r2SCAN meta-GGA predicts that Pt2ZrGe [Cmcm, No. 63] has a Ge quadrupolar coupling magnitude of 5.20 MHz and a highest Ge NQR frequency of 0.862 MHz.